Simulation summary

When nitrogen at the oxygen position paired with a vacancy on the oxygen sublattice in cubic scandium oxide [Ia3̄, cubic] (charge -1) is calculated with DFT-r2SCAN (remark: leaves out electrons in basins with no nucleus), the q_Bader(Sc) for one atom 3.0 Å from the defect center (lower of 2 distinct values at this distance) is 1.76 e, the q_Bader(Sc) for one atom 3.0 Å from the defect center (higher of 2 distinct values at this distance) is 2.02 e, the QTAIM charge of a single O atom 3.0 Å away from the defect centre is -1.38 e, the QTAIM charge of a single O atom 3.1 Å away from the defect centre is -1.40 e, the QTAIM charge of a single Sc atom 3.2 Å away from the defect centre is 1.84 e and the QTAIM charge of a single O atom 3.3 Å away from the defect centre is -1.41 e.